DFT results

Cr$_{3}$TiTe$_{8}$ [R$\bar{3}$m]
functional: r2SCAN+rVV10
E$_{f}$: -0.46 eV/atom

Mo$_{7}$Ti [P4/mmm], neutral Mo-on-Ti antisite defect (MoTi), 32-atom cell, Ti-rich
functional: PET-MAD-S 1.6 (machine-learned potential)
formation enthalpy: 0.72 eV

InScGe$_{2}$O$_{7}$ [C2], Y substituting for Sc (YSc), 1 in 4
functional: HSE06
calculated largest energy gap near the Fermi level: 4.798 eV
calculated highest occupied to lowest unoccupied eigenvalue gap: 4.798 eV

Ca$_{2}$Sr$_{3}$Ba$_{4}$(110) surface [C2/m], 12.5 Å film
functional: HISS+SOC
remark: doubtful
electronic density of states near the Fermi level (within about 0.2 eV): 1.161 states/eV per atom

Nb$_{3}$TiC$_{3}$ [R3m], neutral Ti vacancy (VTi), 28-atom cell, from the pure elements
functional: PBEsol
formation enthalpy: 5.22 eV

In$_{4}$PdY$_{5}$(101) surface [P4/mmm], 6.9 Å film
functional: PET-OMAD-S (machine-learned potential)
γ$_{surf}$: 1.11 J m-2

Nb4WSe10 [Cm], neutral Se vacancy (site 3 of 10), 45-atom cell, from the pure elements
functional: HSE06
remark: doubtful: it includes the strain energy of another functional's geometry
formation enthalpy: 3.79 eV

AgCuAl2Se4 [I-42m], (100) surface, 14.0 Å film
functional: r2SCAN
calculated VBM–CBM gap: 0.80 eV

AuSrBa$_{2}$ [P4/mmm]
functional: r2SCAN
cell length a: 4.087 Å
unit cell dimension c: 10.91 Å

PtCr$_{4}$Mo [F$\bar{4}$3m], Mn substituting for Cr (MnCr), 1 in 16
functional: LDA
electronic density of states near the Fermi level (within about 0.4 eV): 0.944 states/eV per atom

orthorhombic Cu2GeSe3 [Imm2], Zn substituting for Cu, 10% Zn
functional: HISS
electronic density of states near the Fermi level (within about 0.4 eV): 0.088 states/eV per atom

SnSr$_{4}$O$_{6}$ [R$\bar{3}$c], Sb substituting for Sn (SbSn), 1 in 4
functional: PBEsol
total spin magnetic moment of the cell: 0.926 Bohr magnetons
largest local spin magnetic moment μ$_{spin}$: 0.164 Bohr magnetons

Mg$_{6}$SSe$_{5}$(010) surface [C2/m], 17.2 Å film
functional: optB86b-vdW
conduction band minimum below the vacuum level: 3.92 eV

Ca$_{3}$N$_{2}$(11$\bar{2}$0) surface [P$\bar{3}$m1], 11.5 Å film
functional: HSEsol
calculated minimum vertical band gap: 1.486 eV
measured: bulk Ca3N2 (α, anti-bixbyite, Ia-3): band gap = 1.55 eV

SnCu$_{2}$Sr(11$\bar{2}$0) surface [P6$_{3}$/mmc], 8.8 Å film
functional: LDA
WF: 3.89 eV

Al$_{2}$BaS$_{4}$ [P4/nbm]
functional: HSE06
cell length a: 7.805 Å
unit cell dimension c: 5.906 Å
density ρ: 2.949 g/cc
average nearest-neighbor distance ⟨d$_{NN}$⟩: 2.403 Å
mean bond length at the Ba site for 8-fold coordination: 3.297 Å